## zinc-blende aluminum monophosphide, Crᵢ, using elemental reference phases for the atomic chemical potentials
rev-vdW-DF2 with HSE06 band edges results
remark: a lower state may be missing; not checked against measurements
formation energy with Fermi level in mid gap: 1.74 eV
most stable charge with Fermi level in mid gap: 1 e

## zinc-blende ZnSe (F4̄3m), As_Zn, using elemental reference phases for the atomic chemical potentials
HSE06 results
remark: not checked against measurements
formation energy with Fermi level in mid gap: 3.13 eV
most stable charge with Fermi level in mid gap: 1 e
formation energy with Fermi level at valence band top (charge +2): 1.76 eV
formation energy with Fermi level at valence band top (charge +1): 1.92 eV
formation energy with Fermi level at valence band top (charge 0): 3.60 eV
formation energy with Fermi level at valence band top (charge -1): 5.78 eV

## m-zirconium oxide, P_Zr, using elemental reference phases for the atomic chemical potentials
r2SCAN with HSE06 band edges results
remark: not checked against measurements
formation energy with Fermi level in mid gap: 6.32 eV
most stable charge with Fermi level in mid gap: 1 e

## wurtzite indium mononitride, La_In, using elemental reference phases for the atomic chemical potentials
rev-vdW-DF2 with HSE06 band edges results
remark: an unsure finite-size correction; not checked against measurements
formation energy with Fermi level in mid gap: -2.22 eV
most stable charge with Fermi level in mid gap: 0.00 e

## diamond (carbon), Li_C, using elemental reference phases for the atomic chemical potentials
r2SCAN with HSE06 band edges results
remark: not checked against measurements
formation energy with Fermi level in mid gap: 7.95 eV
most stable charge with Fermi level in mid gap: -1 e

## hafnium zirconate (HfZrO₄) (Cmmm), Cuᵢ, using elemental reference phases for the atomic chemical potentials
r2SCAN with HSE06 band edges results
remark: a lower state may be missing; not checked against measurements
formation energy with Fermi level in mid gap: 1.78 eV
most stable charge with Fermi level in mid gap: 1 e

## wurtzite cadmium(II) selenide (P6₃mc), Fe_Cd, using elemental reference phases for the atomic chemical potentials
HSE06 results
remark: a hybrid suits this metal reservoir poorly; not checked against measurements
formation energy with Fermi level in mid gap: 0.13 eV
most stable charge with Fermi level in mid gap: 0.00 e
formation energy with Fermi level at valence band top (charge +1): -0.23 eV
formation energy with Fermi level at valence band top (charge 0): 0.13 eV

## rhombohedral indium(II) selenide, O_Se, Wyckoff site 3a, coordination number 3 with In ligands, mean distance 2.65 Å, each chemical potential equal to the energy per atom of the pure element
r2SCAN+rVV10 with HSE06 band edges results
remark: not checked against measurements
formation energy with Fermi level in mid gap: -0.93 eV
most stable charge with Fermi level in mid gap: 0.00 e

## In₃AlAs₄ (P4̄3m), Pᵢ, ordered compound, μ_i set to the pure elements
rev-vdW-DF2 with HSE06 band edges results
remark: a lower state may be missing; not checked against measurements
formation energy with Fermi level in mid gap: 2.36 eV
most stable charge with Fermi level in mid gap: 1 e

## β-trisilicon tetranitride, Oᵢ, using elemental reference phases for the atomic chemical potentials
r2SCAN with HSE06 band edges results
remark: a lower state may be missing; not checked against measurements
formation energy with Fermi level in mid gap: 1.03 eV
most stable charge with Fermi level in mid gap: -2 e

## alpha-tin(II) oxide, Mn_Sn, using elemental reference phases for the atomic chemical potentials
rev-vdW-DF2 with HSE06 band edges results
remark: an unsure finite-size correction; not checked against measurements
formation energy with Fermi level in mid gap: 0.43 eV
most stable charge with Fermi level in mid gap: 1 e

## CuAu-ordered GaAlAs₂ (P4̄m2), Mo_Al, ordered compound, μ_i set to the pure elements
rev-vdW-DF2 with HSE06 band edges results
remark: not checked against measurements
formation energy with Fermi level in mid gap: 3.26 eV
most stable charge with Fermi level in mid gap: 0.00 e

## diamond-cubic Ge (Fd-3m), interstitial Na, with the pure elements as reservoirs
rev-vdW-DF2 with HSE06 band edges results
remark: an unsure finite-size correction; a lower state may be missing; not checked against measurements
formation energy with Fermi level in mid gap: 1.18 eV
most stable charge with Fermi level in mid gap: 1 e

## zircon-type ZrSiO₄, Wᵢ, using elemental reference phases for the atomic chemical potentials
r2SCAN with HSE06 band edges results
remark: a lower state may be missing; not checked against measurements
formation energy with Fermi level in mid gap: 6.09 eV
most stable charge with Fermi level in mid gap: 2 e

## zinc-blende InAs (F-43m), interstitial O, with the pure elements as reservoirs
HSE06 results
remark: a lower state may be missing; not checked against measurements
formation energy with Fermi level in mid gap: -0.48 eV
most stable charge with Fermi level in mid gap: 0.00 e
formation energy with Fermi level at valence band top (charge 0): -0.48 eV

## ceria (CeO2) (Fm-3m), Ga on Ce's site, with the pure elements as reservoirs
HSE06 results
remark: a hybrid suits this metal reservoir poorly; not checked against measurements
formation energy with Fermi level in mid gap: 8.63 eV
most stable charge with Fermi level in mid gap: -1 e
formation energy with Fermi level at valence band top (charge +3): 4.90 eV
formation energy with Fermi level at valence band top (charge +2): 5.80 eV
formation energy with Fermi level at valence band top (charge +1): 7.06 eV
formation energy with Fermi level at valence band top (charge -1): 10.45 eV